First-principles data

Hf2TaNbGe2 (P-4m2) by PBEsol+DMFT => largest persistent d-electron local moment in the paramagnet 0.057 Bohr magnetons, largest instantaneous d-shell moment m_inst 1.693 Bohr magnetons, quasiparticle mass enhancement 1/Z 1.025
AlGa2PAs2 (I-4m2), +1% uniaxial strain along [100] by PBEsol => strain-induced change in total energy 0.790 meV atom⁻¹, uniaxial tensile stress (negative in compression) 1.152 GPa
C5NNb3V3 (P4/mmm) by MACE-MPA-0 (machine-learned potential) => atomic volume 10.3 A^3/atom
As4Cd2GeSi (I-4) by SG4 (remark: without LO-TO splitting) => highest Γ-point phonon frequency 377 cm-1